crystal & functional & remark & result \\
\hline
amorphous MgO–Al$_{2}$O$_{3}$–Ta$_{2}$O$_{5}$–SiO$_{2}$ (62.9 mol% MgO, 17.6 mol% Al$_{2}$O$_{3}$, 8.2 mol% Ta$_{2}$O$_{5}$, 11.3 mol% SiO$_{2}$) & HSE & a learned potential made the glass & computed band gap including tail states 5.12 eV \\
amorphous La$_{2}$O$_{3}$–Al$_{2}$O$_{3}$ (61 mol% La$_{2}$O$_{3}$, 39 mol% Al$_{2}$O$_{3}$) & r²SCAN & a learned potential made the glass & static dielectric constant 20.2 \\